{"compound": "NaBaClF2", "space_group": "P4mm", "method": "DFT-r2SCAN", "E(VB) − E(VB−1) [eV]": 0.00}
{"compound": "Ti6CS2", "space_group": "C2/m", "method": "DFT-r2SCAN", "shortest Ti–C distance [Å]": 2.10, "shortest Ti–S distance [Å]": 2.45}
{"compound": "C5H5NO2", "space_group": "P2_12_12_1", "method": "r²SCAN+rVV10 shifted to the HSE06 gap", "long-wavelength refractive index": 1.74, "electronic dielectric constant": 3.04, "index of refraction n for 589 nm light": 1.79, "long-wavelength birefringence": 0.243, "optical birefringence at 589 nm": 0.273, "Abbe's number": 22}
{"compound": "ScMgRu", "space_group": "Cmcm", "method": "DFT-r2SCAN", "ratio of absorption cross-section to particle volume for a small sphere suspended in water at wavelengths of 400 to 700 nm [μm²/μm³]": 14, "ratio of absorption cross-section to particle volume for a small sphere suspended in water at wavelengths of 700 to 1350 nm [μm²/μm³]": 6.0}